Simulation summary

compound & case & functional & remark & harmonic wavenumber [cm-1] \\
\hline
Q³ α-cristobalite SiO$_{2}$(101) surface (4.9 SiOH nm⁻²) & band of the O-H stretch of weakly hydrogen-bonded OH bonded to Si (the 3rd highest in wavenumber of 3 such; one mode per cell) at the reacting site after the step Hf-O-H* + HfCl4 → Hf-O-HfCl3* + HCl (earlier: HfCl4 binds at O-H and loses Cl as HCl, then H2O replaces the grafted group's Cl with OH, releasing HCl (three times)), 1.6 nm² supercell & rev-vdW-DF2 & such values missed their lab check in r2SCAN+rVV10; the product may have lower forms & 3494 \\